Calculated properties

B2H6 adsorbed on methylated amorphous SiO2 (a model of SiOCH), with 2.8 Si-CH3 and 1.4 OH per nm² (1.45 nm² cell) was studied in r2SCAN+rVV10 (remark: one patch of a glass that a learned potential made; the slab may have a lower form), where its shortest distance from the molecule's H to the surface's H equals 1.97 Å and its net Bader charge of the adsorbed molecule equals 0.02 e.